First-principles data

Crystal  Space group  Theory  Volume [Å³ per atom]
Sc₂YAlN₄  P4mm  r²SCAN  11.8